Computed values

| Formula | Space group | System | Method | Result |
|---|---|---|---|---|
| H6 Li3 Re1 | Fm-3m | - | PBEsol+SOC | DOS within ~0.2 eV of EF 0.299 states/eV per atom; maximum local spin moment 1.678 μB; magnitude of the largest atomic orbital magnetic moment 0.289 μB |
| Co2Pt2Ni3 | R-3m | -1.2% uniaxial strain along [1-100] | DFT-PBEsol | lattice parameter a 2.581 angstrom; lattice parameter c 43.36 angstrom; crystal density 13.51 g/cm^3; nearest-neighbor distance averaged over all atoms 2.480 angstrom; shortest Pt–neighbor distance in the first coordination shell 2.581 angstrom; largest Pt–ligand distance in the first coordination shell 2.641 angstrom |